formula; symmetry; case; method; remark; result
In2O3 in the amorphous state; -; "O atom (neighbours In at 2.04 Å (which has 5 O), In at 2.07 Å (5 O), In at 2.16 Å (5 O); 2.89 Å from the defect) at an O vacancy (charge 0; the missing O was bonded to 4 In; nearest metals In at 1.6 Å, In at 2.1 Å, In at 2.1 Å and In at 2.7 Å)"; LAK ΔSCF on r²SCAN geometries; "not checked against measurements; a learned potential made the glass; it may ionize in a larger cell"; core-level O 1s binding-energy shift (relative to its element's mean in the defect-free film) 0.26 eV
gaseous TiCl3(StBu)⁺; -; doublet, cation of: (tert-butanethiolato)trichlorotitanium; ωB97X-D3(BJ); the ion is at best metastable; "Ti-Cl distance (center to ligand) 2.125 Å; Ti-S distance 2.425 Å; smallest Cl-Ti-Cl angle 113 degrees; largest Cl-Ti-Cl angle 116 degrees; smallest Cl-Ti-S angle 100 degrees; largest Cl-Ti-S angle 108 degrees"
EtOH adsorbed on TiN(111), with a full layer of O in the places of the next N, and H on one O in three; -; coverage 1.08 per nm², intact; r²SCAN+rVV10; "not checked against measurements; an idealized termination"; adsorption energy (negative if bound) -0.79 eV
TaHCp adsorbed on N-terminated ε-TaN(10-11); -; -; rev-vdW-DF2; this method missed its lab check; formation energy (against Ta(s), CH4(g) and H2(g)) 3.05 eV
amorphous In-Ga-Zn-O (In:Ga:Zn = 4:2:3); -; "In atom (bonded to 4 O; to 5 O without the defect; 2.73 Å from the defect) at an O vacancy holding one H (charge +1; as H on metal; the missing O was bonded to 3 In and 1 Zn; nearest metals In at 2.1 Å, In at 2.3 Å, Zn at 2.4 Å, In at 2.7 Å and Zn at 3.1 Å)"; DFT-r2SCAN; "such values missed their lab check, which had only other elements; a learned potential made the glass; the sign means little, as η is near 1"; "quadrupole coupling C_Q of ¹¹⁵In -89 MHz; field-gradient asymmetry η 1"
(2×1)-reconstructed Si(100) surface with each dimer atom capped by one H; -; "C atom (in C2H6N; bonded to 3 H and N; one of 2 alike) of reacted Sn(NMe2)4 (split into C6H18N3Sn (on Si) and C2H6N (on Si)), coverage 0.85 per nm²"; r²SCAN+rVV10; other products may be lower; "shortest bond length C-H 1.09 Å; longest bond length C-H 1.10 Å; bond length C-N 1.46 Å; height above the adsorbate-free surface's top heavy atom 2.4 Å"
4H-SiC; P63mc; interstitial N next to interstitial N, 4H polytype, charge 0, C1 symmetry, local vibrational mode: the 2nd highest of 5 found about its light atoms, shared by the defect's N and N; HSE06 at r²SCAN's lattice; -; harmonic wavenumber 1290 cm-1
gas-phase dissociative ionization e⁻ + Si(vinyl)4 → Si(vinyl)3⁺ + C2H3 + 2 e⁻; -; -; PBE0-D3(BJ)//ωB97X-D3(BJ); not checked against measurements; thermochemical threshold energy at 0 K 9.99 eV
anatase (titanium dioxide); -; point defect Y_Ti, with the pure elements as reservoirs; rev-vdW-DF2 with HSE06 band edges; not checked against measurements; "formation energy with Fermi level in mid gap 1.29 eV; most stable charge with Fermi level in mid gap -1 e"
InGaZnO4 in the amorphous state; -; "O atom (bonded to 1 In and 3 Zn; 2.42 Å from the defect) at an O vacancy (charge +2; the missing O was bonded to 2 Ga and 1 Zn; nearest metals Ga at 1.6 Å, Zn at 1.9 Å, Zn at 2.5 Å, Ga at 2.8 Å and Zn at 3.1 Å)"; DFT-r2SCAN; "not checked against measurements; a learned potential made the glass; includes a lasting rearrangement of the glass; without the cell's charged background, about 0.2 eV higher per unit of positive charge; with the core hole its sign may differ"; "initial-state O 1s binding-energy shift (relative to its element's mean in the defect-free film) 0.18 eV; initial-state O 1s binding-energy shift (relative to the same atom without the defect) 0.50 eV"
polar Pca2₁ HfO2 containing Ni on 3.12% of cation sites together with compensating O-site vacancies on 1.56% of O sites; -; stress-free, one quasi-random Hf31NiO63 cell, uniform polarization reversal through the tetragonal structure; HSE06 on r²SCAN+rVV10 geometries; the tetragonal structure is distorted; calculated band gap (at the transition state) 5.14 eV
SiI2* → SiI* + I* step on the Si-terminated PtSi(011) slab (axes b < a < c); -; -; RPBE//rev-vdW-DF2; not checked against measurements; reaction energy (each species adsorbed separately) -0.61 eV